{"compound": "reaction Ru(hfac)(CO)* → Ru(hfac)* + CO* on Ru(0001)", "system": "hfac: hexafluoroacetylacetonate", "method": "harmonic transition-state theory on RPBE//rev-vdW-DF2", "log10 of the forward rate constant in s⁻¹ at 200 °C": 6.7, "log10 of the forward rate constant in s⁻¹ at 300 °C": 7.7, "log10 of the forward rate constant in s⁻¹ at 400 °C": 8.3, "log10(k_rev/s⁻¹) at 300 °C, per site at unit coverages": 8.8}